Computed values

Task: estimate the DFT-HSE06 result for a Mn-for-Hf substitution in baddeleyite-type HfO₂ (charge -2, spin 5/2, about C1 symmetry, nucleus: O with 2 Hf at 1.96 to 2.05 Å and 1 Mn at 2.09 Å, 2.09 Å from the atom with the most spin).
Answer: ¹⁷O HFC principal value A_ii (lowest in magnitude) -6.66 MHz, intermediate-magnitude principal value of the ¹⁷O hyperfine tensor -6.78 MHz, largest-magnitude principal value of the ¹⁷O hyperfine tensor -10.5 MHz and core-polarization contribution to the ¹⁷O isotropic hyperfine coupling constant 0.73 MHz